First-principles data

crystal  space group  system  measured  method  remark  result
NbNiTe₅  P2₁/m  -  -  r²SCAN  -  average DOS within approximately ±0.4 eV of the Fermi level 0.324 states/eV per atom
Cd₃S₂Te (10-10) surface  P6₃mc  film 11.1 angstroms in thickness  -  LDA  -  electron affinity 4.76 eV
WGeAs (010) surface  C2/m  film 9.8 angstroms in thickness  -  LDA  -  work function Φ 5.04 eV
Ga₂TaSbO₈  Cmmm  -  -  GW (G₀W₀@r2SCAN)  -  calculated largest Eg near the Fermi energy 3.593 eV; calculated energy of the lowest unoccupied state relative to the highest occupied state 3.593 eV
Cu9Zn2Ge  P4/mmm  neutral Cu vacancy (site 2 of 4), 48-atom cell, from the pure elements  -  HSE  doubtful: it includes the strain energy of another functional's geometry  formation energy E_f 0.84 eV
Ga₂NP  -  (110) slab, slab thickness of about 9 Å, indexed in the ordered cell, P atoms nearest the surface replaced with Sb  -  HSE  -  ionization potential 5.70 eV
Rb2SrZn2SeS3  Cm  -  -  evGW0@r2SCAN  -  calculated band gap Eg 3.93 eV
scheelite-type ScVO4  I41/a  Pd substituting for V, 1 in 4  -  r2SCAN+rVV10  -  total spin magnetic moment of the cell 1 μ_B; maximum atom-resolved spin moment 0.285 μ_B
In₂Ga₂BAs₅  I-4m2  P_As (next to 4 Ga), site fraction 1/25  -  r²SCAN  -  substitutional energy -0.12 eV
La2Ni3Si2  C2/m  (110) surface, 10.4 Å film  -  HSE  -  work function Φ 2.97 eV
KCaCl₃  Cmcm  neutral Cuᵢ, supercell of 30 atoms  -  r²SCAN  -  displacement d_max of the most displaced host atom 0.144 Å
Ta₆CoC₃S₆  C2/m  neutral V_S (site 2 of 2), vs. pure elements, 32 atoms/cell  -  PET-OMat-S (machine-learned potential)  -  formation energy E_f 2.06 eV
CrFe₂Al (110) surface  P4/mmm  film 5.9 angstroms in thickness  -  rev-vdW-DF2  doubtful: it includes the strain energy of another functional's geometry  surface energy per unit area 2.72 J/m^2
ScNi₂Sb  P6₃/mmc  -  -  GGA-PBEsol  -  average DOS within approximately ±0.2 eV of the Fermi level 0.656 states/eV per atom; Hill shear modulus 66.02 GPa; aggregate Young's modulus Y (VRH) 171.1 GPa; C11 250.9 GPa; C12 123.0 GPa; C13 84.93 GPa
TlCuTiTe₃  P2₁/m  -  -  PET-OMat-S (machine-learned potential)  -  atomic volume 28.2 Å³ per atom
Sn5S4Se6  P3m1  neutral S vacancy (site 4 of 4), 45-atom cell, from the pure elements  -  r2SCAN+D3(BJ)  -  formation energy E_f 1.68 eV
Cs₂PbF₂Cl₂  I4/mmm  -  -  r²SCAN  -  heat of formation -2.38 eV/atom
RuPt₂Al₄  R-3m  Ag_Pt, site fraction 1/8  -  PET-OMat-S (machine-learned potential)  -  substitutional energy 2.24 eV
CoCuAl₄  P3m1  Ga_Al (next to 9 Al and 3 Cu), site fraction 1/16  -  optB88-vdW  -  average DOS within approximately ±0.4 eV of the Fermi level 0.486 states/eV per atom; DOS spin polarization near EF -13.59 %; total spin magnetic moment of the cell 2.141 μ_B; maximum atom-resolved spin moment 0.578 μ_B
Hf2NiSi2  C2/m  (010) surface, 7.7 Å film  -  GGA-PBEsol  -  work function Φ 4.34 eV
KLi₂LuSb₂  P-3m1  Hf_Lu, site fraction 1/4  -  rMS-RPBEl  -  calculated largest Eg near the Fermi energy 0.251 eV; calculated energy of the lowest unoccupied state relative to the highest occupied state 0.000 eV
TiTaAl2  P4/mmm  Zn substituting for Al, 1 in 16  -  GGA-PBEsol  -  average DOS within approximately ±0.4 eV of the Fermi level 0.627 states/eV per atom
CaOCl  C2/m  2D form, 3 monolayers  -  HSE06+D3  -  electron affinity 3.26 eV
Al  P4132  (001) surface, 5.2 Å film  Al (fcc, Fm-3m): work function = 4.41 eV ((001) face)  mBEEF  -  work function Φ 4.40 eV